DFT results

Calculations on the 99Ru Mössbauer spectrum of La2Mg2Ru (C2/c) with r²SCAN yield a Ru isomer shift relative to Ru metal of -0.07 mm/s, a Ru quadrupole interaction eQV_zz of 1.21 mm/s, a principal EFG component V_zz at the Ru site of 15.6 ×10²¹ V/m² and an asymmetry parameter η of the Ru EFG tensor of 0.88.
Calculations on BaMnSi3O9 (P-6c2) with r²SCAN+U yield an electron m* (∥ c) of 29 m_e.
With r²SCAN, we obtain for CrNi2Pd (P4/mmm) an intensity reflection coefficient at 450 nm of 64 %, an intensity reflection coefficient at 550 nm of 68 %, an intensity reflection coefficient at 633 nm of 68 % and an intensity reflection coefficient at 650 nm of 68 %.
With r²SCAN, we obtain for Ba2Ni4Ga3Ge (P-4m2) a calculated E_gap of 0.00 eV.
Calculations on Pd2ZnIn (P4/mmm) with r²SCAN yield a colour parameter L* of 74, an a* of 10, a b* of 8 and a C* of 13.
With r²SCAN+rVV10, we obtain for RhSbTe4 (P2/m) a C11 of 47.9 GPa, a C12 of 36.0 GPa, a C13 of 47.7 GPa, a C22 of 115 GPa, a C23 of 35.8 GPa and a C33 of 109 GPa.
Calculations on CrMnZn2 (Pm) with r²SCAN + SOC yield a magnetocrystalline anisotropy energy per unit volume of 0.41 MJ/m³ and a magnetocrystalline anisotropy energy of 0.072 meV per magnetic atom.
With r²SCAN, we obtain for CaZnAl (R-3m) a real dielectric function ε_1(633 nm) of -13 and an imaginary part of the dielectric function at 633 nm of 16.
Calculations on LaYAu2Ga2 (P-3m1) with r²SCAN yield a principal EFG component V_zz at the Ga site of 10.2 ×10²¹ V/m², an asymmetry parameter η of the Ga EFG tensor of 0.00, a Ga quadrupolar coupling magnitude of 42.0 MHz and a frequency of the uppermost Ga NQR line of 21.0 MHz.
With r²SCAN, we obtain for Ni4P3S5 (R3) a μ_0M_s of 0.075 T and a spin polarization at E_F of -28 %.
Calculations on Sr2RhTaO6 (I4/m) with r²SCAN yield an energy offset between the first and second valence bands of 0.00 eV.
With HSE, we obtain for Na2SrPuF8 (I-4m2) a calculated E_gap of 3.91 eV.
Calculations on C15H18Cl2O3 (P-1) with r²SCAN+rVV10 yield an electron DOS effective mass of 4.6 m_e, a N_c at 300 K of 2.5e+20 cm⁻³, a splitting between the lowest and second-lowest conduction bands of 0.02 eV, a hole effective mass m_h* of 13 m_e, an effective hole mass for density of states calculations of 10 m_e and a 300 K effective density of valence-band states N_V of 8.1e+20 cm⁻³.
With r²SCAN+rVV10 shifted to the HSE06 gap, we obtain for Ba4Sb2SiS11 (Cmc21) a RI at 589 nm (along a) of 2.72, an index of refraction for b-polarized light (589 nm) of 2.71 and a real part of the refractive index for E ∥ c at 589 nm of 2.56.
Calculations on Rb2LiAsI6 (I4) with r²SCAN+rVV10 yield a mean Bader effective charge Q_B of Rb of 0.85 e, a mean Bader effective charge Q_B of Li of 0.90 e, a mean Bader effective charge Q_B of As of 0.68 e and a mean Bader effective charge Q_B of I of -0.55 e.
Calculations on LaPd6In6 (Immm) with r²SCAN yield a La 5d electron count per atom (filled states) of 2.3, a mean energy of the filled lanthanum 5d states measured from the Fermi level of -2.56 eV, a La 4f electron count per atom (filled states) of 0.2, a mean energy of the filled lanthanum 4f states measured from the Fermi level of -1.83 eV, a Pd 4d electron count per atom (filled states) of 9.3 and a mean energy of the filled palladium 4d states measured from the Fermi level of -3.11 eV.
With r²SCAN, we obtain for copper(I) nitrate (R-3c) a shear modulus of 21.2 GPa, an elastic modulus of 58.3 GPa, a negative ratio of transverse to axial strain of 0.38, a ρ of 4.20 g/cm^3, a bulk modulus (K) of 75.6 GPa and a universal elastic anisotropy (A_U) of 0.57.
With r²SCAN, we obtain for Cu3Ag (C2/m) an Im ε_inter at ħω = 0.5 eV of 27, an Im ε_inter at ħω = 0.75 eV of 6.9, an Im ε_inter at ħω = 1 eV of 2.9, an Im ε_inter at ħω = 1.25 eV of 1.5, an Im ε_inter at ħω = 1.5 eV of 0.92 and an Im ε_inter at ħω = 2 eV of 5.7.
With r²SCAN+rVV10, we obtain for Ge2P2S6 (Pc) an energy above hull (E_hull) of 19 meV/atom, a cohesive energy of 3.66 eV per atom and a ρ of 2.91 g/cm^3.
With r²SCAN, we obtain for Sc6Ga2CO (Fm-3m) a C 2p electron count per atom (filled states) of 3.5, a mean energy of the filled carbon 2p states measured from the Fermi level of -3.20 eV, an O 2p electron count per atom (filled states) of 5.0 and a mean energy of the filled oxygen 2p states measured from the Fermi level of -7.03 eV.
Calculations on Mg14ZrCu (P-6m2) with r²SCAN yield a colour parameter L* of 90, an a* of 2, a b* of 1 and a C* of 2.
With r²SCAN, we obtain for Ca2Ag5Ga5 (Pmmm) a real dielectric function ε_1(633 nm) of -9.3 and an imaginary part of the dielectric function at 633 nm of 14.
With r²SCAN, we obtain for V8CN2 (C2/m) an intraband plasma frequency of 3.04 eV, a root-mean-square Fermi velocity of 2.57 ×10⁵ m/s, a resistivity–mean free path product (ρλ) of 14.5 ×10⁻¹⁶ Ω m², a plasma frequency along the direction where it is lowest of 2.75 eV, a maximum plasma energy ħω_p of 3.21 eV and a ρλ product along the best axis of 12.9 ×10⁻¹⁶ Ω m².
With r²SCAN, we obtain for Y4RuRh (I41/amd) a reflectance dip wavelength of 540 nm and a reflectance R(λ_dip) of 42 %.